Computed values

We ran hybrid DFT (HSE06) on CoCrO₄(112) (space group Cmcm, orthorhombic) (outermost layer O, subsurface O, O and CrO, from the bulk band edges) and found that its E_vac − E_VBM is 8.1 eV.

When SrRuTaO₆(0001) (space group P312, trigonal) (outermost layer a half layer of Sr, subsurface 3 O, from the bulk band edges) is calculated with hybrid DFT (HSE06), the E_vac − E_VBM is 5.2 eV.

We ran hybrid DFT (HSE06) on MgNiO₂(101) (space group I4₁/amd, tetragonal) (outermost layer NiO, subsurface MgO, from the bulk band edges) and found that its E_vac − E_VBM is 6.2 eV.

We ran DFT (r2SCAN) on Sr₂BiV₃O₁₁(001) (space group P1̄, triclinic) (outermost layer O, subsurface O and SrBiO, from the bulk band edges) and found that its E_vac − E_VBM is 6.5 eV.

When Hf(SeO₃)₂(011) (space group P2₁/c, monoclinic) (outermost layer O, subsurface Se and O, from the bulk band edges) is calculated with hybrid DFT (HSE06), the E_vac − E_VBM is 8.9 eV.

When the (001) surface of BaAlF5 (space group P212121) (ending in 2 F over Ba, from the bulk band edges) is calculated with hybrid DFT (HSE06), the E_vac − E_VBM is 8.8 eV.

We ran hybrid DFT (HSE06) on the (10-14) surface of rhombohedral La2NiMnO6 (space group R-3) (ending in 2 O over La2NiMnO2, from the bulk band edges) and found that its E_vac − E_VBM is 6.6 eV.

We ran r2SCAN+rVV10 on the (20-1) surface of Ba2SrCaSe4 (space group P2/m) (ending in half a plane of Ba over Se, from the bulk band edges) and found that its E_vac − E_VBM is 3.9 eV.

When monoclinic NaSbS₂(001) (space group C2/c, monoclinic) (outermost layer NaSbS₂, subsurface NaSbS₂, from the bulk band edges) is calculated with hybrid DFT (HSE06), the E_vac − E_VBM is 5.0 eV.

We ran r2SCAN+rVV10 on the (101) surface of AgInTe2 (space group I-42d) (ending in Ag over Te and Ag, from the bulk band edges) and found that its E_vac − E_VBM is 5.1 eV.

We ran DFT (r2SCAN) on In₆IrO₁₂(101̄1) (space group R3̄, rhombohedral) (outermost layer InO₂, subsurface In, from the bulk band edges) and found that its E_vac − E_VBM is 6.4 eV.

When Cu₂ZnSiTe₂Se₂(010) (space group Fmm2, orthorhombic) (outermost layer a half layer of Cu₂Te₂, subsurface ZnSiSe₂, from the bulk band edges) is calculated with DFT (r2SCAN), the E_vac − E_VBM is 5.0 eV.

We ran hybrid DFT (HSE06) on CdInPS(011̄8) (space group R3m, rhombohedral) (outermost layer CdInPS, subsurface CdInPS, from the bulk band edges) and found that its E_vac − E_VBM is 5.8 eV.

When Na₃GaS₃(001) (space group P2₁/c, monoclinic) (outermost layer S, subsurface Na, from the bulk band edges) is calculated with DFT (r2SCAN), the E_vac − E_VBM is 5.3 eV.

When SrRh₂(P₂O₇)₂(010) (space group P1̄, triclinic) (outermost layer a half layer of SrRh, subsurface O, from the bulk band edges) is calculated with DFT (r2SCAN), the E_vac − E_VBM is 4.5 eV.

We ran DFT (r2SCAN) on RbCuO(101) (space group I4/mmm, tetragonal) (outermost layer a half layer of Rb, subsurface O, from the bulk band edges) and found that its E_vac − E_VBM is 1.9 eV.